DFT results

Task: estimate the r2SCAN+rVV10 result for an F atom (in F4W; bonded to W; one of 4 alike) of the adsorbed product of the step WF5* → WF4* + F* (earlier: WF6 dissociates at its bond to F) on bare Ir(111) surface (coverage 0.98 per nm²) (remark: the product may have lower forms).
Answer: d(F–W) 1.86 Å and height z (z = 0 at the top heavy atom of the adsorbate-free surface) 3.0 Å